crystal, case, theory, nearest surface B distance from adsorbate F [Å]
F adatom on Mo(110) already carrying 23.2 B atoms/nm², periodic surface cell of 1.12 square nanometres, rev-vdW-DF2, 1.34